At the HSE06 level, the tungsten tantalum telluride WTa<sub>3</sub>Te<sub>8</sub> (space group P-6m2) (at 2 GPa) shows a theoretical band gap of 0.00 eV. According to LDA, the lead tin selenide PbSnSe<sub>2</sub> (space group P2<sub>1</sub>/m) (on the lattice of PbSnS2) has a theoretical band gap of 0.00 eV. According to rVV10, C3H5N9 (space group P-1) (+2% biaxial strain in the (001) plane, other dimensions held) has a theoretical band gap of 3.12 eV. According to DD-r2SCANH, Cs<sub>2</sub>NaCoC<sub>6</sub>N<sub>6</sub> (space group Fm-3m) (+3.6% biaxial strain in the (001) plane, other dimensions held) has a theoretical band gap of 9.73 eV.